Simulation summary

Q: What does HSE06 on r²SCAN geometries give for a Zn atom (neighbours O at 1.99, 2.04, 2.04, 2.10 and 2.25 Å; nearest metal Zn at 2.83 Å; 3.84 Å from the defect) at an O vacancy (charge +1; the missing O was bonded to 1 In, 1 Ga and 2 Zn; nearest metals Zn at 1.6 Å, Ga at 1.9 Å, Zn at 2.3 Å, In at 3.0 Å and Ga at 3.2 Å) in InGaZnO₄ (amorphous) (remark: a learned potential made the glass; the structure isn't a minimum in HSE06; this form is never the stable one in HSE06)?
A: The atomic s spin population ρs in the PAW sphere is 0.003 electrons, the p component of the local spin magnetization in the PAW sphere is 0.001 electrons and the l = 2 spin population in the atom's PAW augmentation sphere is 0.000 electrons.